{"compound": "beta-silicon nitride", "system": "pair made of a P dopant on a Si site and a P dopant on a Si site (PSi–PSi), μ_tot(q = -1) = 1 μB, μ_tot(q = -2) = 0 μB", "method": "HISS", "remark": "it has rearranged away from the named sites; one charge is never the lowest (negative U); such barriers missed their lab check, and real ones can be far lower", "electron capture barrier E_b (classical, CCD, initial charge state q = -1) [eV]": 0.05, "Marcus barrier for electron capture in charge state -1 [eV]": 0.02, "Marcus hole-capture barrier, q = -2 [eV]": 2.20}
{"compound": "the reaction Ru(cyclo[CCHCHCHCH])(Cp)* → Ru(Cp)* + cyclo[CCHCHCHCH]* on Al/Ru-terminated RuAl(110)", "method": "harmonic transition-state theory on RPBE//rev-vdW-DF2", "remark": "the barrier may be too low, as DFT didn't follow the whole path", "base-10 logarithm of the per-site reverse rate constant in s⁻¹ at 300 °C and unit coverages": 5.8}
{"compound": "ZrO2:(Y,W) in the polar Pca2₁ phase, on 12.5% and 6.25% of cation sites respectively", "system": "cell relaxed to zero stress, single Zr26Y4W2O64 SQS, all units switched together via the tetragonal structure", "method": "r2SCAN+rVV10", "remark": "the tetragonal structure is distorted", "mean distance moved by the anions relative to the cations [Å]": 0.538, "Z* of an anion averaged over its travel [e]": -1.96}
{"compound": "F/a-HfO2 at 6.7 F atoms nm⁻²", "system": "O atom (bonded to N, and to Hf of the surface) of intact adsorbed N2O, θ = 0.84 nm⁻²", "method": "HSE06 ΔSCF on r2SCAN+rVV10 geometries", "remark": "not checked against measurements; one small patch, and a learned potential made the glass; the surface is metastable, as it has a lower form", "O 1s binding energy shift relative to O bonded to N in gas-phase N2O [eV]": 0.00}
{"compound": "α-cristobalite SiO2(101) with a single-silanol density of 4.9 nm⁻²", "system": "reaction O-H* + Al(OiPr)3 → O-Al(OiPr)2* + iPrOH (first ligand exchange), A_cell = 1.63 nm²", "method": "r2SCAN+rVV10", "pre-reaction HOMO level of the slab relative to E_vac [eV]": -8.31, "lowest unoccupied eigenvalue of the slab prior to the step (E_vac = 0) [eV]": -1.59, "change in outward dipole moment per cell from the initial surface to the transition state [e Å]": 0.44}
{"compound": "gas-phase ion-pair formation e⁻ + TiCl(NMe2) → TiCl⁻ + NMe2⁺ (rearranged) + e⁻", "method": "PBE0-D3(BJ)//ωB97X-D3(BJ)", "remark": "not checked against measurements", "thermochemical reaction threshold ΔE(0 K) [eV]": 8.38}
{"compound": "slab of Al0.25Ga0.75N with Si3N4-covered polar faces", "system": "Si atom (bonded to 4 N at 1.68 to 1.89 Å; 3.3 Å from the defect's centre; 5.0 Å into the amorphous Si3N4 from the interface at the N face (000-1) of Al0.25Ga0.75N) at an N vacancy (charge +3; 3.7 Å into the amorphous Si3N4 from the interface at the N face (000-1) of Al0.25Ga0.75N) in a stack", "method": "PBEsol ΔSCF on HSE06 geometries", "remark": "atoms' shifts narrowly missed their lab check; one small model of the interface; includes a wider rearrangement of the stack; atoms move off their sites; a bond of the stack has broken; the frozen core made Si's shifts 12% too large in test molecules", "Si 2p BE shift (reference: mean peak position inside the amorphous Si3N4, defect absent) [eV]": 1.63, "initial-state component of the Si 2p binding-energy shift, referenced to the average peak position inside the pristine a-Si3N4 [eV]": 1.67, "ΔBE(Si 2p), final-state component, w.r.t. avg. BE inside defect-free a-Si3N4 [eV]": -0.04}
{"compound": "clean Ni(111) surface", "system": "C atom (in C5MoO5; bonded to O and Mo, and to 3 Ni of the surface; one of 3 alike) of reacted Mo(CO)6 (split into C5MoO5 (on Ni) and CO (on Ni)), θ = 1.20 nm⁻²", "method": "r2SCAN ΔSCF on r2SCAN+rVV10 geometries", "remark": "not checked against measurements; other products may be lower", "C 1s core-level shift (work function of the adsorbate-free surface added) with respect to C bound to O and Mo in gaseous molybdenum hexacarbonyl [eV]": -3.24, "initial-state part of the C 1s shift (relative to C bonded to O and Mo in gaseous hexacarbonylmolybdenum, after adding the adsorbate-free surface's work function) [eV]": -0.05, "final-state (screening) part of the C 1s shift (relative to C bonded to O and Mo in gaseous hexacarbonylmolybdenum, after adding the adsorbate-free surface's work function) [eV]": -3.19}